DFT results

tantalum rhodium carbide (Ta₂RhC) [R3̄m], Nb_Ta, 1 out of 14 by r2SCAN => energy of substitution 0.1 eV
1T-PtSe2 [P-3m1], Sc substituting for Pt, 1 in 9 by PET-OMat-S (machine-learned potential) (remark: doubtful: it includes the strain energy of another functional's geometry) => energy of substitution -1.9 eV